clean (100)-oriented TiN surface, surface Ti atom (bonded to 5 N, and to Cl of the adsorbate; 0.1 Å above the adsorbate-free surface's top heavy atom) beside reacted HCl (split into Cl (on Ti) and H (on Ti)), coverage 0.86 per nm²
functional: PBEsol ΔSCF on r2SCAN+rVV10 geometries
remark: its lab check passed, but had no case like this; other products may be lower
titanium 2p3/2 core-electron binding energy shift (ΔCEBE) from the same level in the substrate: 0.48 eV

clean (001)-oriented C54 TiSi2 surface, surface Ti atom (bonded to 8 Si, and to 2 N of the adsorbate; 1.8 Å below the adsorbate-free surface's top heavy atom) beside intact adsorbed N2, coverage 0.64 per nm²
functional: PBEsol ΔSCF on r2SCAN+rVV10 geometries
remark: its lab check passed, but had no case like this; the thin slab distorts; the surface is metastable, as it has a lower form; a bond of the surface opens
titanium 2p3/2 core-electron binding energy shift (ΔCEBE) from the same level in the substrate: 0.78 eV